Formula & Case & Method & Remark & Shortest bond length Ga-O [Å] & Longest bond length Ga-O [Å] \\
\hline
OH-terminated amorphous InGaZnO4 (6.9 OH nm⁻²) & surface Ga atom (bonded to 4 O; 2.5 Å below the surface's top heavy atom; one of 2 alike) & r2SCAN+rVV10 & one small patch, and a learned potential made the glass; the surface is metastable, as it has a lower form & 1.82 & 1.88 \\
(010) β-Ga2O3 hydroxylated to 5.8 bridging and 5.8 terminal OH/nm² & surface Ga atom (bonded to 4 O; 3.4 Å below the surface's top heavy atom; one of 4 alike) & r2SCAN+rVV10 & - & 1.82 & 1.85 \\